Simulation summary

LAK on r2SCAN geometries run on a-InGaZnO4 (low density, 4.75 g/cc), O atom (bonded to 1 In, 1 Ga and 1 Zn at 1.86 to 2.13 Å), melt-quench model no. 5, without defects (remark: such values missed their lab check; a learned potential made the glass) finished: ¹⁷O quadrupolar coupling constant C_Q = 4.88 MHz